Calculated properties

* ZnO (P63mc) with Nb on 2.08% of the Zn sites (8.8×10²⁰ cm⁻³), periodic array of neutral dopants, at the undoped r2SCAN lattice, site symmetry m, no spin-orbit coupling: LAK on r2SCAN geometries (remark: not checked against measurements; another form is close in energy, and other methods may prefer it) mean energy of the third-lowest majority-spin Nb d level in the conduction band (above the valence band edge) 4.56 eV, bottom of the third-lowest majority-spin Nb d level in the conduction band (above the valence band edge) 4.16 eV, top of the third-lowest majority-spin Nb d level in the conduction band (above the valence band edge) 4.86 eV, filling of the third-lowest majority-spin Nb d level in the conduction band 0.0 %, share on Nb of the third-lowest majority-spin Nb d level in the conduction band 48 %
* niobium-doped β-Ga2O3 (C2/m) at a doping level of 9.5×10²⁰ cm⁻³ (2.5% of the gallium sites), periodic neutral impurity centers of C_1h symmetry, 6 O in the first coordination shell, pristine r2SCAN lattice vectors, non-SOC calculation: LAK on r2SCAN geometries (remark: not checked against measurements; dopant states pin the Fermi level, so the carrier count is an estimate) mean energy of the third-lowest majority-spin Nb d level in the conduction band (above the valence band edge) 4.54 eV, bottom of the third-lowest majority-spin Nb d level in the conduction band (above the valence band edge) 4.53 eV, top of the third-lowest majority-spin Nb d level in the conduction band (above the valence band edge) 4.55 eV, filling of the third-lowest majority-spin Nb d level in the conduction band 0.0 %, share on Nb of the third-lowest majority-spin Nb d level in the conduction band 80 %